First-principles data

An O atom (bonded to 2 In, 1 Ga and 1 Zn; 3.54 Å from the defect) at an O vacancy (charge 0; the missing O was bonded to 2 In and 1 Ga; nearest metals In at 1.7 Å, In at 1.8 Å, Ga at 2.4 Å, Ga at 3.5 Å and In at 3.7 Å) in amorphous InGaZnO4 cooled from the melt at 270 K/ps was studied in LAK on r²SCAN geometries (remark: such values missed their lab check; a learned potential made the glass; includes a lasting rearrangement of the glass), where its ¹⁷O C_Q equals 2.37 MHz.

CF on hydroxylated monoclinic HfO2(-111) with 2.3 terminal and 2.3 bridging OH per nm² (coverage 0.76 × 10¹⁴ cm⁻², molecular state) was studied in rev-vdW-DF2//r²SCAN+rVV10 (remark: not checked against measurements; at best metastable, as a reacted form is lower in r2SCAN+rVV10), where its adsorption energy (negative if bound) equals -2.27 eV.

An O atom (bonded to 2 In and 1 Ga; 2.86 Å from the defect) at interstitial H (charge -1; as H on metal; nearest metals In at 1.8 Å, Ga at 1.9 Å, Ga at 3.2 Å, In at 3.3 Å and Ga at 3.7 Å) in amorphous InGaO_x (In/Ga = 1/2) was studied in LAK on r²SCAN geometries (remark: such values missed their lab check; a learned potential made the glass; usually not the lowest form at this charge), where its ¹⁷O C_Q equals 4.80 MHz.

A free-standing [110] nanowire (d = 0.61 nm) of NbAs in No. 109 (8-atom Nb4As4 repeat unit) was studied in RPBE on rescaled r²SCAN geometries (remark: partly reconstructed from the ideal cut), where its g(EF), electronic density of states per atom at the Fermi level equals 0.323 states/(eV atom).

Within transition-state theory on r²SCAN+rVV10, the reaction O-H* + MoCl5 → O-MoCl4* + HCl at a full inhibitor layer of 1,2,4-triazole (bound by triazole + OH* → C2H2N3* + H2O; 3.4 per nm²) on amorphous SiO2 with 4.1 OH per nm² (1.45 nm² cell, gas at 10 Pa) (remark: not checked against measurements; one patch of a glass that a learned potential made; the slab has a lower form; with estimated vibrations) is found to have a log10(net TOF / s⁻¹) at 250 °C, without competing reactions of -21.1, a log10(net TOF / s⁻¹) at 400 °C, without competing reactions of -16.5 and a log10(net TOF / s⁻¹) at 550 °C, without competing reactions of -13.5.

a freestanding (10-10)-oriented film of wurtzite GaN (P63mc, 6 cation layers thick) (2 adsorbed NH3 per face in a 2×1 cell (33 Å²)) was studied in r²SCAN+rVV10 (remark: not checked against measurements), where its cation layer 1–2 spacing change vs. bulk (layer 1 at surface, avg. of both sides) equals 0.4 %, its cation layer 2–3 spacing change vs. bulk (layer 1 at surface, avg. of both sides) equals 0.0 % and its cation layer 3–4 spacing change vs. bulk (layer 1 at surface, avg. of both sides) equals -0.1 %.

Within LC-ωPBE-D3(BJ)/SMD//B3LYP-D4, HF-induced rupture of the Si–Si bond in the model silicon cluster Si(OH)3-SiH3 in water with HCl present (3 extra explicit H2O, [preassociated etchant] = 1 M, associative mechanism) (remark: this method missed its lab check) is found to have a relative Gibbs energy of the pre-reactive complex (25 °C, separated reactants as zero) of 18.8 kJ/mol, a Gibbs energy of activation for TS1 measured from the separated reactants (Si-F formation and H transfer, 25 °C) of 68.5 kJ/mol, a relative Gibbs energy of the intermediate adduct (25 °C, separated reactants taken as zero) of 48.4 kJ/mol, a ΔG(TS2) vs. separated reactants (Si–Si cleavage, 2 H transfers, 25 °C) of 114.6 kJ/mol and a ΔGPC relative to isolated reactants (T = 25 °C) of -103.8 kJ/mol.

Within r²SCAN-D4//ωB97X-D3(BJ), the reaction GeH3(SH)(g) → GeH3(g) + SH(g) (remark: not checked against measurements) is found to have a dissociation energy at 0 K of 3.19 eV.

Within scalar-relativistic r²SCAN, a single gas-phase pair of neutral S and K atoms (classical trajectories on the repulsive branch of the lowest potential curve found, K impinging on stationary S, laboratory impact energy) (remark: not checked against measurements) is found to have a Sn(E = 222 eV) of 373 eV Å², a Sn(E = 666 eV) of 647 eV Å², a Sn(E = 2220 eV) of 933 eV Å² and a Sn(E = 6659 eV) of 1210 eV Å².

Migration of the potassium interstitial in monoclinic Ga2O3 (path: the lowest for long-range travel along one line, charge +1) was studied in DFT-PBEsol (remark: a rival form or path lies close; not checked against measurements), where its lowest eigenvalue of the saddle-point elastic dipole tensor relative to the orientation-averaged ground state (positive for lattice expansion) equals -16.0 eV, its middle principal value of the elastic dipole difference between the transition state and the orientational average of the ground state, positive for expansion equals 5.6 eV and its ΔP_max, largest principal elastic dipole of the transition state after subtracting the orientation-averaged ground-state dipole (positive for dilatation of the crystal) equals 7.8 eV.

Cu at the Σ5 (210)[001] symmetric tilt grain boundary in fcc Rh (one solute atom per 0.81 nm²) was studied in DFT-r2SCAN (remark: only its sign was checked against measurements; the host has moments that may be an artifact), where its change in Griffith work of interfacial separation per solute atom (Rice-Wang, negative if embrittling), solute at the energetically preferred site on either fracture surface equals -0.55 eV and its Δ(2γ_int), solute at its most stable site on either fracture surface equals -0.11 J/m².

Within RPBE ΔSCF on r²SCAN+rVV10 geometries, a surface Ir atom (bonded to 9 Ir, and to Mo of the adsorbate; level with the adsorbate-free surface's top heavy atom; one of 2 alike) beside reacted Mo(CO)6 (split into C4MoO4 (on Ir) and 2 × CO (on Ir)) on clean Ir(111) (θ = 0.98 nm⁻²) (remark: its lab check passed, but had no case like this; other products may be lower) is found to have an Ir 4f7/2 BE (vs. EF, one-point calibration to experiment) of 60.39 eV and an iridium 4f7/2 core-electron binding energy shift (ΔCEBE) from the same level in the substrate of -0.42 eV.

WOF on the (110) surface of tungsten was studied in detailed balance with unit sticking on optB88-vdW//rev-vdW-DF2 (remark: the same calculation in rev-vdW-DF2 missed its lab check on binding energies), where its log10(kd/s⁻¹) for desorption at 200 °C equals -47.7, its log10(kd/s⁻¹) for desorption at 300 °C equals -36.2 and its log10(kd/s⁻¹) for desorption at 400 °C equals -28.2.

Within HSE06-D3(BJ)//r²SCAN+rVV10, the ligand transfer F* + AlCl(CH3)2 → CH3* + AlFCl(CH3), which hands CH3 to a top Hf atom (originally bonded to 6 F) on HfF4(100) (1.52 nm² cell) (remark: not checked against measurements) is found to have an initial-state adsorption energy E_ads (negative values indicate binding) of -1.74 eV, an energy of reaction between the separated reactants and the separated products of 0.31 eV, an energy change from the separated reactants to the products as adsorbed, desorption not included of -1.46 eV and a desorption energy of the product molecule of 1.77 eV.

the reaction C2* → 2 C* on Co/Si-terminated CoSi2(110) was studied in harmonic transition-state theory on r²SCAN+rVV10//rev-vdW-DF2 (remark: the same calculation in rev-vdW-DF2 missed its lab check on barriers; the surface itself rearranges), where its log₁₀ of the forward rate constant kf (s⁻¹) at 200 °C equals -6.2, its log₁₀ of the forward rate constant kf (s⁻¹) at 300 °C equals -2.8, its log₁₀ of the forward rate constant kf (s⁻¹) at 400 °C equals -0.5 and its lg(k_rev/s⁻¹) at 300 °C, site-normalised, unit coverages equals 1.7.

Within LAK on r²SCAN geometries, an O atom (bonded to 1 In and 2 Ga at 1.85 to 2.06 Å) in amorphous InGaO_x (In/Ga = 1/5) (quenched sample no. 1, free of defects) (remark: such values missed their lab check; a learned potential made the glass) is found to have a ¹⁷O C_Q of 4.75 MHz.